DFT results

According to PBEsol, Sn at the Cu(111)/TiN(111) coincidence interface with N-terminated TiN (A = 0.66 nm² per solute, coincidence lattice of 4:3 surface meshes, azimuthal rotation 30°, TiN strained by -2.4% and -2.4%) (remark: the same calculation in r2SCAN missed its lab check; an idealized interface, with no sites tried inside the TiN) has a Rice-Wang change in cleavage work per impurity atom (negative when embrittling), impurity left on the Cu side of the cleaved interface of -1.45 eV. At the binary-encounter-Bethe (BEB) theory on Hartree-Fock orbitals with an ωB97M-V threshold level, gaseous AlH (name: aluminium monohydride) (remark: not checked against measurements) shows a k<sub>ion</sub> (Maxwellian electrons, k<sub>BT</sub> = 2 eV) of 7.2e-16 m³/s, a k<sub>ion</sub> (Maxwellian electrons, k<sub>BT</sub> = 3 eV) of 3.8e-15 m³/s, a k<sub>ion</sub> (Maxwellian electrons, k<sub>BT</sub> = 5 eV) of 1.6e-14 m³/s and a k<sub>ion</sub> (Maxwellian electrons, k<sub>BT</sub> = 10 eV) of 5.5e-14 m³/s. According to ωB97M-V/SMD//B3LYP-D4 with no outer waters, the aqueous conversion of [Sb(NO3)(OH)2(H2O)2] (distorted square pyramidal, singlet, ligand bound by 1 O) to [Sb(NO3)(OH)2] (trigonal pyramidal, singlet, ligand bound by 1 O) (balanced by liquid water; ligand, in any protonation state: nitrate) (remark: not checked against measurements) has a standard Gibbs free energy change at 25 °C of -17.4 kJ mol⁻¹. At the r²SCAN level, an interstitial O2 molecule in amorphous In-Ga-Zn oxide (In:Ga:Zn = 3:1:2) (at a site beside a void where it rests at charge 0 as a triplet O2 molecule, with O bonded to no metal, and O bonded to no metal) (remark: a learned potential made the glass; not checked against measurements, and a related check on crystals missed; one site in one model; in a larger cell the conduction band may take its electrons) shows a (0/-2) thermodynamic transition level below the conduction band edge of -0.11 eV and a (-1/-2) thermodynamic transition level below the conduction band edge of -0.32 eV. At the r²SCAN level, B2 AuCd (space group Pm-3m) (remark: not checked against measurements; the lattice has imaginary phonons at 295 K in one or more functionals) shows a percentage Au s character of the projected density of states at the Fermi level of 23 %, an Au p contribution to the projected density of states at the Fermi level of 22 %, a percentage Au d character of the projected density of states at the Fermi level of 11 %, a percentage Cd s character of the projected density of states at the Fermi level of 22 %, a Cd p contribution to the projected density of states at the Fermi level of 21 % and a percentage Cd d character of the projected density of states at the Fermi level of 1 %. At the DD-RSH-CAM level, a Ta atom occupying a Ga lattice site (Ta<sub>Ga</sub>) in CuAu-ordered Ga<sub>0.5</sub>Al<sub>0.5</sub>As (ordered phase of the alloy) shows a spectral width of the emission at T = 300 K (e⁻ capture, initial q = +1) of 0.21 eV. According to RPBE//rev-vdW-DF2, the Mo(OH)Cl<sub>3</sub>* fragmentation step giving MoCl<sub>3</sub>* + OH* on an Mo(110) slab (remark: this method puts whole depositions too far uphill) has a surface reaction energy ΔE, each adsorbate in its own cell of 0.28 eV. According to r2SCAN + a Boltzmann size-effect model, rock-salt TaC (J ∥ [10-1] on (111), single crystal, Fuchs-Sondheimer-type diffuse surfaces with p = 0) (remark: not checked against measurements; its bulk resistivity comes from a calculation that missed its lab check; the phonons aren't converged) has a ρ<sub>film</sub> (5 nm, 295 K) of 28.8 μΩ-cm, a ρ<sub>film</sub> (10 nm, 295 K) of 24.6 μΩ-cm and a ρ<sub>film</sub> (20 nm, 295 K) of 22.7 μΩ-cm. According to HSE06, Cl on C's site in 3C-SiC (space group F-43m) (in its lowest form at each charge) (remark: not checked against measurements) has a ΔE<sub>f</sub> (q = +2, E<sub>F</sub> = E<sub>VBM</sub>) at a hydrostatic volume change ΔV/V<sub>0</sub> = -1.5% of 232 meV, a ΔE<sub>f</sub> (q = +2, E<sub>F</sub> = E<sub>VBM</sub>) at a hydrostatic volume change ΔV/V<sub>0</sub> = +1.5% of -229 meV, a ΔE<sub>form</sub> (-2% biaxial strain, (001) plane, q = +2, E<sub>F</sub> at VBM) of 556 meV, a ΔE<sub>form</sub> (+2% biaxial strain, (001) plane, q = +2, E<sub>F</sub> at VBM) of -131 meV, a ΔE^f (q = +2, E<sub>F</sub> = E<sub>v</sub>, σ ∥ [110], ε = -1%) of 242 meV and a ΔE^f (q = +2, E<sub>F</sub> = E<sub>v</sub>, σ ∥ [110], ε = +1%) of -32 meV. According to harmonic transition-state theory on optB88-vdW//rev-vdW-DF2, the elementary step HCHO* → HCO* + H* on the Al-terminated (110) surface of γ-TiAl (remark: the same calculation in rev-vdW-DF2 missed its lab check on barriers) has a log₁₀ of the forward rate constant k<sub>f</sub> (s⁻¹) at 200 °C of 5.5, a log₁₀ of the forward rate constant k<sub>f</sub> (s⁻¹) at 300 °C of 6.9, a log₁₀ of the forward rate constant k<sub>f</sub> (s⁻¹) at 400 °C of 7.8, a lg(k<sub>rev</sub>/s⁻¹) at 300 °C, site-normalised, unit coverages of 6.1 and a reactive sticking coefficient at 300 °C (log10) of 0.0. According to PBE0-D3(BJ)//ωB97X-D3(BJ), the gas-phase ion-pair formation e⁻ + ScCl2(OMe) → ScCl(OMe)⁺ + Cl⁻ + e⁻ (remark: not checked against measurements) has a thermodynamic threshold energy at 0 K of 8.01 eV. According to detailed balance with unit sticking on optB88-vdW//rev-vdW-DF2, adsorbed H<sub>2</sub>O<sub>2</sub> on Cu(111) (remark: the same calculation in rev-vdW-DF2 missed its lab check on binding energies) has a log10(k<sub>des</sub>/s⁻¹) at 200 °C of 11.1, a log10(k<sub>des</sub>/s⁻¹) at 300 °C of 11.7 and a log10(k<sub>des</sub>/s⁻¹) at 400 °C of 12.1. At the harmonic transition-state theory on optB88-vdW//rev-vdW-DF2 level, COH* → CO* + H* on Rh(111) (remark: the same calculation in rev-vdW-DF2 missed its lab check on barriers) shows a log₁₀ of the forward rate constant k<sub>f</sub> (s⁻¹) at 200 °C of 3.5, a log₁₀ of the forward rate constant k<sub>f</sub> (s⁻¹) at 300 °C of 5.1, a log₁₀ of the forward rate constant k<sub>f</sub> (s⁻¹) at 400 °C of 6.2 and a lg(k<sub>rev</sub>/s⁻¹) at 300 °C, site-normalised, unit coverages of -2.0. According to CCSD(T)//ωB97X-D3(BJ), electron-impact ion-pair formation from gas-phase SeH(NH<sub>2</sub>) giving Se(NH<sub>2</sub>)⁺ and H⁻ (remark: not checked against measurements) has a thermodynamic threshold energy at 0 K of 10.59 eV. At the LAK + Landauer transport level, the contact between the (111) face of face-centered cubic copper and the (001) face of ZrSi<sub>2</sub> in the C49 structure (bottom-to-top order, 19:4 surface-cell match, maximum strain 2.4%, 1° twist between close-packed rows of successive crystals) (remark: the same calculation in r2SCAN missed its lab check on sharp joins of pure metals; an idealized interface; may not be converged) shows a resistance–area product (RA) of 5.29 fΩ m², a mean electron reflectivity seen from the lower Cu of 87.4 %, a mean electron reflection probability, upper ZrSi<sub>2</sub> side of 61.2 % and a Landauer G/A of 0.1405 ×10¹⁵ S/m². According to r2SCAN+rVV10, Pb (single atom) / free-standing pristine 1L 1H-WS<sub>2</sub> (remark: this method missed its lab check) has a binding energy at the most stable site, relative to the free atom (positive = bound) of 0.95 eV, a relative energy of the permeation transition state (reference: isolated atom) of 7.35 eV, an adsorption energy at the most stable site relative to bulk Pb, negative if more stable than the bulk of 2.15 eV and a transition-state energy for passing through the sheet, relative to bulk Pb of 10.45 eV. At the r²SCAN level, a Zn atom (neighbours O at 1.91, 1.96, 2.02 and 2.18 Å; H at 1.74 Å; nearest metal Zn at 2.65 Å; 1.74 Å from the defect) at interstitial H (charge 0; as H on metal; nearest metals Zn at 1.7 Å, Zn at 2.2 Å, Zn at 2.6 Å, In at 2.6 Å and Zn at 2.6 Å) in amorphous ternary oxide containing indium and zinc in a mole ratio of 1 to 5 (remark: a learned potential made the glass; the isotropic part lacks core polarization; this form is never the stable one in HSE06) shows an isotropic ⁶⁷Zn hyperfine coupling constant of 1.7 MHz, a principal value of A(⁶⁷Zn) with the smallest magnitude of -4.5 MHz, a principal value of A(⁶⁷Zn) with the second-largest magnitude of -9.1 MHz and a largest-magnitude ⁶⁷Zn A-tensor principal component of 18.6 MHz. According to PBE0-D3(BJ)//ωB97X-D3(BJ), the appearance of O⁺ from gaseous O<sub>3</sub> under electron impact (co-products: O<sub>2</sub> + 2 e⁻) (parent molecule: ozone) (remark: the double hybrid and the other functionals disagree) has a thermodynamic threshold energy at 0 K of 14.52 eV. At the ωB97M-V/SMD//B3LYP-D4 with 12 explicit outer waters plus a DLPNO-CCSD(T) correction found without them level, the loss of H⁺ from [MoO<sub>3</sub>(OH)]⁻ to give [MoO<sub>4</sub>]²⁻ in aqueous solution (remark: the same calculation in ωB97M-V/SMD missed its lab check; the method's mean absolute error on like measurements is 1.9 log units) shows an acid ionization constant (pK_a) at 25 °C of 6.5. According to B2GP-PLYP-D3(BJ)//ωB97X-D3(BJ), the gas-phase dissociative ionization e⁻ + Mg(OH)(OEt) → Mg(OH)⁺ + OEt + 2 e⁻ (remark: not checked against measurements; a structure keeps a stray imaginary mode) has a thermodynamic threshold energy at 0 K of 11.50 eV. At the r²SCAN level, a Fe atom occupying a Ga lattice site (Fe<sub>Ga</sub>) in corundum-type Ga<sub>2</sub>O<sub>3</sub> (uncharged, 5 unpaired e⁻) shows a distance of the iron atom from its nominal lattice position of 0.03 Å. According to RPBE//rev-vdW-DF2, the reaction CH3CO* → CH3* + CO* on Ni-terminated δ-Ni2Si(100) (axes b < a < c) has an E<sub>TS</sub> − E<sub>IS</sub>, with the adsorbed reactant as initial state of 0.82 eV. At the LAK on r2SCAN geometries level, an In atom (bonded to 5 O at 2.05 to 2.20 Å) in amorphous ternary oxide containing indium and zinc in a mole ratio of 2 to 1 (pristine structure from quench run 2) (remark: such values missed their lab check, which had only other elements; a learned potential made the glass) shows a ¹¹⁵In NQCC (C_Q) of 310 MHz. At the transition-state theory with Eckart tunneling on PW6B95-D3(BJ)//ωB97X-D3(BJ) level, the reaction SnCl<sub>2</sub>(g) + Si<sub>2</sub>H<sub>6</sub>(g) → Sn(SiH<sub>3</sub>)Cl(g) + SiH<sub>3</sub>Cl(g) (remark: not checked against measurements) shows a log10 k at 100 °C (high-pressure limit, k in cm³ molecule⁻¹ s⁻¹) of -29.3, a log10 k at 200 °C (high-pressure limit, k in cm³ molecule⁻¹ s⁻¹) of -26.2, a log10 k at 300 °C (high-pressure limit, k in cm³ molecule⁻¹ s⁻¹) of -24.1 and a log10 k at 400 °C (high-pressure limit, k in cm³ molecule⁻¹ s⁻¹) of -22.6. According to PBE0-D3(BJ), the gas-phase reaction BCl2(NEtMe) → BCl2(NHMe) + C2H4 (remark: not checked against measurements) has a ΔH<sub>rxn</sub> at 298 K of 91.3 kJ mol⁻¹ and a ΔrS(298 K, 1 bar) of 162 J/(mol K). At the r²SCAN level, an interstitial O<sub>2</sub> molecule in a-InGaO with In:Ga = 1:1 (net charge 0, triplet molecular O<sub>2</sub>, not bound to a metal through either O) (remark: a learned potential made the glass) shows a length of the O-O bond of 1.204 Å, a highest defect-mode frequency in the harmonic, fixed-host approximation of 1583 cm-1 and an avg. Bader charge per atom of that O of -0.04 e. At the harmonic transition-state theory on RPBE//rev-vdW-DF2 level, the reaction Al(Me-amd)Cl* → AlCl* + Me-amd* on Al-terminated RuAl(100) (Me-amd: N,N'-dimethylacetamidinate) shows a log₁₀ of the forward rate constant k<sub>f</sub> (s⁻¹) at 200 °C of 10.7, a log₁₀ of the forward rate constant k<sub>f</sub> (s⁻¹) at 300 °C of 11.4, a log₁₀ of the forward rate constant k<sub>f</sub> (s⁻¹) at 400 °C of 11.8 and a lg(k<sub>rev</sub>/s⁻¹) at 300 °C, site-normalised, unit coverages of 8.5. According to HSE06, a Ti interstitial defect (Ti<sub>i</sub>) in Si (charge +1, spin 3/2, about Td symmetry, nucleus: Si with 4 Si at 2.35 to 2.36 Å, 5.95 Å from the atom with the most spin, mean of 12 alike) (remark: the isotropic part lacks core polarization) has a ²⁹Si principal hyperfine coupling constant (smallest in magnitude) of -2.17 MHz, a ²⁹Si principal hyperfine coupling constant (intermediate in magnitude) of -2.18 MHz and a largest-magnitude principal component of A(²⁹Si) of -2.70 MHz. According to optB88-vdW//r2SCAN+rVV10, an inhibitor layer of (dimethylamino)dimethyl(3,3,3-trifluoropropyl)silane (bound by SiMe2(C2H4CF3)(NMe2) → SiC7H15NF3* + ½ H2) on pristine Ru(0001) (surface cell area 1.57 nm²) (remark: r2SCAN+rVV10 missed its lab check on layers' densities and losses) has a maximum coverage before sites run out or added molecules gain over 1.3 eV less than the first of 2.5 molecules per nm². According to ωB97M-V//ωB97X-D3(BJ), gaseous NI3 (name: nitrogen triiodide) has an energy of the relaxed cation relative to the cation at the neutral geometry of -0.56 eV and an energy change on structural relaxation of the anion after vertical electron attachment of -0.43 eV. At the PBEsol level, Mn substitution for Ni at the (101) TB in MnP-type NiSi (one segregated atom for every 1.01 nm² of boundary) (remark: not checked against measurements) shows an E<sub>seg</sub>,min (from a substitutional site in bulk NiSi, negative if bound) of 0.69 eV. According to transition-state theory on r2SCAN+rVV10, one NO molecule in amorphous Si<sub>46</sub>N<sub>32</sub>C<sub>26</sub>H<sub>28</sub> (SiCN:H, [H] = 21 at.%) (at the bottleneck of one simulation cell, in a ring of 11 Si, 7 C and 4 N atoms, centered 1.89 Å from the nearest atom of the unperturbed glass, shortest contact O–H 2.05 Å) (remark: not checked against measurements; the glass is a bond-switching model; the search can miss sites where the gas takes an electron or reacts; for the intact gas, which may also react with the glass; uncertain by an order of magnitude or more; a real film may be far more permeable) has a log10 of that cell's dilute-gas permeability in mol/(m s Pa) at 25 °C of -20.6, a log10 of that cell's dilute-gas permeability in mol/(m s Pa) at 200 °C of -18.6 and a log10 of that cell's dilute-gas permeability in mol/(m s Pa) at 400 °C of -17.4.